DFT results

gas-phase dissociative electron attachment e⁻ + BMe(OMe)2 → B(OMe)2⁻ + CH3 | B2GP-PLYP-D3(BJ)//ωB97X-D3(BJ) (remark: not checked against measurements) | thermochemical threshold at 0 K: 4.06 eV
corundum (Al2O3), tantalum in an interstitial position (Ta_i), charge +3, atom: Al with 3 O at 1.76 Å, 2.5 Å from the defect | DFT (r2SCAN) | net Bader charge on Al in the ground state: 2.36 e | Al Bader charge variation ΔQ with respect to the perfect lattice: -0.15 e
OH-terminated disordered RuO2 layer on Ru(0001) at 3.8 OH/nm², modelling native ruthenium oxide, reaction O-H* + Ru(tmm)(CO)3 → O-Ru(CO)3(tmm·H)* (Ru(tmm)(CO)3 = tricarbonyl(trimethylenemethane)ruthenium) at a full inhibitor layer of bis(dimethylamino)dimethylsilane (bound by SiMe2(NMe2)2 + H* → SiC4H12N* + C2H7N; 1.9 per nm²), A = 1.57 nm² per cell | rev-vdW-DF2//r2SCAN+rVV10 (remark: not checked against measurements; its electronic state is in doubt; one patch of a glass that a learned potential made; other bonds change too) | reaction energy from the separated reactants to the adsorbed products: 0.92 eV
clean Si(001) 2×1, reaction Ge2H6(g) → GeH3* + GeH3* (dissociative adsorption; the two halves go to facing atoms of two dimer rows) at whichever two nearby dimer atoms give the lowest path (bare Si and bare Si), A = 2.36 nm² per surface cell | RPBE//r2SCAN+rVV10 (remark: not checked against measurements) | reactant adsorption energy (negative if bound): 0.06 eV | reaction energy at the most stable site found, from separated reactants to product: -1.74 eV
Ru (space group P63/mmc), (10-10)[0001] shear loading, all other σ_ij = 0 | DFT (r2SCAN) | separation of the neighboring ruthenium atoms pulled apart most when sheared to 14% strain: 2.927 Å | separation of the neighboring ruthenium atoms pulled apart most when sheared to 14.9% strain: 2.960 Å | separation of the neighboring ruthenium atoms pulled apart most when sheared to 15.8% strain: 3.009 Å | separation of the neighboring ruthenium atoms pulled apart most when sheared to 17.5% strain: 3.124 Å
α-cristobalite SiO2(101) slab with 4.9 Si-bound CH3 per nm² of surface, Cl atom (bonded to Si of the surface) of reacted Cl2 (split into CH3Cl (with CH3 from the slab, with no bond to the surface) and Cl (on Si)), adsorption density 0.61 nm⁻² | r2SCAN ΔSCF on r2SCAN+rVV10 geometries (remark: not checked against measurements; other products may be lower) | Cl 2p3/2 XPS chemical shift referenced to the Cl-bonded Cl atom of gas-phase Cl2: -3.00 eV | initial-state part of the Cl 2p3/2 XPS chemical shift relative to chlorine bonded to one neighboring chlorine in Cl2 vapor: -1.81 eV | screening contribution to the Cl 2p3/2 binding energy shift vs. Cl bonded to Cl in gaseous Cl2: -1.19 eV
SiCl3CH3 adsorbed on Si-terminated NbSi2(10-12) | rev-vdW-DF2 | ΔZPE of adsorption: 0.01 eV | net Bader charge of the adsorbate: -0.04 e | work function change upon adsorption at one adsorbate per 1.53 nm²: 0.01 eV | highest-frequency harmonic mode of the adsorbate: 3036 1/cm
ZrBi (space group Cmcm), r²SCAN geometry, a < b < c setting | DFT-PBEsol | mean Fermi velocity v_F: 2.63 ×10⁵ m/s
TS2 for Si–N bond cleavage in Si(OH)3-N(CH3)2 (SiCN cluster model) by aqueous HF2⁻, 3 further explicit waters, etchant at 1 mol/L, associative path; at this point: Si-N breaks and H transfer | ωB97M-V/SMD//B3LYP-D4 | Wiberg bond order between the central Si and the leaving N: 0.09 | intrinsic atomic orbital (IAO) charge on the Si center: 1.96 e | leaving N atom charge (IAO): -0.52 e
gaseous CaS⁻, doublet, anion of: calcium monosulfide | ωB97X-D3(BJ) | Ca-S internuclear distance: 2.382 Å
vapor-phase ligand metathesis of SiF4 with Si2H6 giving SiHF3 and SiH3SiH2F | CCSD(T)//ωB97X-D3(BJ) (remark: not checked against measurements) | activation enthalpy at 298 K relative to the separated reactants on the singlet surface: 185.5 kJ mol⁻¹
amorphous mixed oxide of indium, gallium and zinc in the atomic proportions 1:4:1, O atom (bonded to 1 In and 2 Ga; 2.69 Å from the defect) at an O vacancy holding one H (charge -1; as H on metal; the missing O was bonded to 1 In and 2 Ga; nearest metals Ga at 1.5 Å, In at 1.6 Å, Ga at 2.3 Å, Ga at 3.3 Å and Zn at 3.6 Å) | HSE06 on r2SCAN geometries (remark: such values missed their lab check; a learned potential made the glass; metals trap two of the electrons, and in HSE06 such forms are almost never as stable as charge +1) | C_Q(¹⁷O): 4.65 MHz